Simulation summary

r²SCAN predicts that LaPd4Y [F-43m, #216] has a ħω_p of 2.88 eV, a √⟨v_F²⟩ of 4.79 ×10⁵ m/s and a product of resistivity and mean free path of 30.4 ×10⁻¹⁶ Ω m².
r²SCAN predicts that AuCaGaIn [C2/m, #12] has a ħω_p of 4.40 eV, a √⟨v_F²⟩ of 7.49 ×10⁵ m/s, a product of resistivity and mean free path of 20.5 ×10⁻¹⁶ Ω m², a smallest intraband plasma frequency of 3.71 eV, a highest plasma frequency ωp in any direction of 5.13 eV and a ρλ along the most favorable axis of 15.4 ×10⁻¹⁶ Ω m².
r²SCAN+U gives MnPtIrO6 [P-31c] a ħω_p of 0.98 eV, a √⟨v_F²⟩ of 1.23 ×10⁵ m/s, a product of resistivity and mean free path of 72.2 ×10⁻¹⁶ Ω m², a smallest intraband plasma frequency of 0.76 eV, a highest plasma frequency ωp in any direction of 1.07 eV and a ρλ along the most favorable axis of 65.0 ×10⁻¹⁶ Ω m².
r²SCAN predicts that Au6CrPd2 [C2/m, #12] has a ħω_p of 4.23 eV, a √⟨v_F²⟩ of 5.77 ×10⁵ m/s, a product of resistivity and mean free path of 17.9 ×10⁻¹⁶ Ω m², a smallest intraband plasma frequency of 3.77 eV, a highest plasma frequency ωp in any direction of 4.87 eV and a ρλ along the most favorable axis of 14.2 ×10⁻¹⁶ Ω m².
r²SCAN gives Ga3Mg2Rh [C2/c, #15] a ħω_p of 3.82 eV, a √⟨v_F²⟩ of 6.46 ×10⁵ m/s, a product of resistivity and mean free path of 23.3 ×10⁻¹⁶ Ω m², a smallest intraband plasma frequency of 3.49 eV, a highest plasma frequency ωp in any direction of 4.30 eV and a ρλ along the most favorable axis of 19.3 ×10⁻¹⁶ Ω m².
r²SCAN predicts that CaPd4As3 [P4/mmm] has a ħω_p of 4.80 eV, a √⟨v_F²⟩ of 5.90 ×10⁵ m/s, a product of resistivity and mean free path of 12.8 ×10⁻¹⁶ Ω m², a smallest intraband plasma frequency of 4.53 eV, a highest plasma frequency ωp in any direction of 4.93 eV and a ρλ along the most favorable axis of 12.3 ×10⁻¹⁶ Ω m².
r²SCAN gives NS5Zr4 [C2/m, #12] a ħω_p of 2.50 eV, a √⟨v_F²⟩ of 4.18 ×10⁵ m/s, a product of resistivity and mean free path of 34.9 ×10⁻¹⁶ Ω m², a smallest intraband plasma frequency of 1.28 eV, a highest plasma frequency ωp in any direction of 3.64 eV and a ρλ along the most favorable axis of 17.1 ×10⁻¹⁶ Ω m².
r²SCAN predicts that Mn5Ta4Zr [P4/mmm, #123] has a ħω_p of 4.15 eV, a √⟨v_F²⟩ of 5.25 ×10⁵ m/s, a product of resistivity and mean free path of 16.5 ×10⁻¹⁶ Ω m², a smallest intraband plasma frequency of 3.44 eV, a highest plasma frequency ωp in any direction of 4.47 eV and a ρλ along the most favorable axis of 14.7 ×10⁻¹⁶ Ω m².
r²SCAN gives PdPt3In [Pnma] a ħω_p of 3.25 eV, a √⟨v_F²⟩ of 2.74 ×10⁵ m/s, a product of resistivity and mean free path of 14.4 ×10⁻¹⁶ Ω m², a smallest intraband plasma frequency of 2.76 eV, a highest plasma frequency ωp in any direction of 3.68 eV and a ρλ along the most favorable axis of 11.7 ×10⁻¹⁶ Ω m².
r²SCAN predicts that Ag2F6In [P2_1/c, #14] has a ħω_p of 0.68 eV, a √⟨v_F²⟩ of 1.18 ×10⁵ m/s, a product of resistivity and mean free path of 133 ×10⁻¹⁶ Ω m², a smallest intraband plasma frequency of 0.19 eV, a highest plasma frequency ωp in any direction of 1.02 eV and a ρλ along the most favorable axis of 62.7 ×10⁻¹⁶ Ω m².
r²SCAN gives BaBiO6Sr2 [P2_1/c, #14] a ħω_p of 0.62 eV, a √⟨v_F²⟩ of 1.04 ×10⁵ m/s, a product of resistivity and mean free path of 149 ×10⁻¹⁶ Ω m², a smallest intraband plasma frequency of 0.53 eV, a highest plasma frequency ωp in any direction of 0.67 eV and a ρλ along the most favorable axis of 125 ×10⁻¹⁶ Ω m².
r²SCAN+rVV10 gives F8Hg2Na [C2/m, #12] a ħω_p of 1.46 eV, a √⟨v_F²⟩ of 2.02 ×10⁵ m/s, a product of resistivity and mean free path of 46.5 ×10⁻¹⁶ Ω m², a smallest intraband plasma frequency of 0.04 eV, a highest plasma frequency ωp in any direction of 2.52 eV and a ρλ along the most favorable axis of 15.6 ×10⁻¹⁶ Ω m².
r²SCAN gives Cu2YZn2 [P4/nmm, #129] a ħω_p of 6.02 eV, a √⟨v_F²⟩ of 6.97 ×10⁵ m/s, a product of resistivity and mean free path of 9.78 ×10⁻¹⁶ Ω m², a smallest intraband plasma frequency of 4.87 eV, a highest plasma frequency ωp in any direction of 6.52 eV and a ρλ along the most favorable axis of 8.31 ×10⁻¹⁶ Ω m².
r²SCAN gives MoNi6Sc [Pmm2, #25] a ħω_p of 3.07 eV, a √⟨v_F²⟩ of 2.42 ×10⁵ m/s, a product of resistivity and mean free path of 14.8 ×10⁻¹⁶ Ω m², a smallest intraband plasma frequency of 2.96 eV, a highest plasma frequency ωp in any direction of 3.24 eV and a ρλ along the most favorable axis of 13.4 ×10⁻¹⁶ Ω m².
r²SCAN+rVV10 predicts that BaPdScSe3 [P2_1/m, #11] has a ħω_p of 1.69 eV, a √⟨v_F²⟩ of 2.51 ×10⁵ m/s, a product of resistivity and mean free path of 46.3 ×10⁻¹⁶ Ω m², a smallest intraband plasma frequency of 0.90 eV, a highest plasma frequency ωp in any direction of 2.54 eV and a ρλ along the most favorable axis of 22.2 ×10⁻¹⁶ Ω m².
r²SCAN gives Ag5Mg2Zn [Pbam, #55] a ħω_p of 7.87 eV, a √⟨v_F²⟩ of 12.3 ×10⁵ m/s, a product of resistivity and mean free path of 10.2 ×10⁻¹⁶ Ω m², a smallest intraband plasma frequency of 7.68 eV, a highest plasma frequency ωp in any direction of 8.20 eV and a ρλ along the most favorable axis of 9.44 ×10⁻¹⁶ Ω m².
r²SCAN predicts that SrZn2Ga [Amm2] has a ħω_p of 4.25 eV, a √⟨v_F²⟩ of 6.41 ×10⁵ m/s, a product of resistivity and mean free path of 18.8 ×10⁻¹⁶ Ω m², a smallest intraband plasma frequency of 3.80 eV, a highest plasma frequency ωp in any direction of 4.70 eV and a ρλ along the most favorable axis of 15.9 ×10⁻¹⁶ Ω m².
r²SCAN predicts that CaNi2CuGa4 [R-3m] has a ħω_p of 5.76 eV, a √⟨v_F²⟩ of 7.24 ×10⁵ m/s, a product of resistivity and mean free path of 11.3 ×10⁻¹⁶ Ω m², a smallest intraband plasma frequency of 3.14 eV, a highest plasma frequency ωp in any direction of 6.69 eV and a ρλ along the most favorable axis of 8.65 ×10⁻¹⁶ Ω m².
r²SCAN gives MgNiSi3 [Cmmm, #65] a ħω_p of 4.80 eV, a √⟨v_F²⟩ of 7.76 ×10⁵ m/s, a product of resistivity and mean free path of 17.6 ×10⁻¹⁶ Ω m², a smallest intraband plasma frequency of 2.22 eV, a highest plasma frequency ωp in any direction of 5.85 eV and a ρλ along the most favorable axis of 12.2 ×10⁻¹⁶ Ω m².
r²SCAN gives CaGaIr2Si [P4/nmm, #129] a ħω_p of 4.24 eV, a √⟨v_F²⟩ of 6.45 ×10⁵ m/s, a product of resistivity and mean free path of 18.0 ×10⁻¹⁶ Ω m², a smallest intraband plasma frequency of 3.91 eV, a highest plasma frequency ωp in any direction of 4.39 eV and a ρλ along the most favorable axis of 16.4 ×10⁻¹⁶ Ω m².
r²SCAN predicts that GeInRh [P-62m, #189] has a ħω_p of 4.00 eV, a √⟨v_F²⟩ of 5.23 ×10⁵ m/s, a product of resistivity and mean free path of 16.9 ×10⁻¹⁶ Ω m², a smallest intraband plasma frequency of 3.84 eV, a highest plasma frequency ωp in any direction of 4.30 eV and a ρλ along the most favorable axis of 13.0 ×10⁻¹⁶ Ω m².
r²SCAN predicts that BEuPd3 [Pm-3m, #221] has a ħω_p of 2.98 eV, a √⟨v_F²⟩ of 2.32 ×10⁵ m/s and a product of resistivity and mean free path of 14.9 ×10⁻¹⁶ Ω m².
r²SCAN predicts that Rh3S8 [R-3] has a ħω_p of 2.13 eV, a √⟨v_F²⟩ of 2.63 ×10⁵ m/s, a product of resistivity and mean free path of 32.4 ×10⁻¹⁶ Ω m², a smallest intraband plasma frequency of 1.27 eV, a highest plasma frequency ωp in any direction of 2.45 eV and a ρλ along the most favorable axis of 25.5 ×10⁻¹⁶ Ω m².
r²SCAN predicts that Co2MnSn3 [Cmmm, #65] has a ħω_p of 1.30 eV, a √⟨v_F²⟩ of 1.94 ×10⁵ m/s, a product of resistivity and mean free path of 62.2 ×10⁻¹⁶ Ω m², a smallest intraband plasma frequency of 1.09 eV, a highest plasma frequency ωp in any direction of 1.50 eV and a ρλ along the most favorable axis of 49.5 ×10⁻¹⁶ Ω m².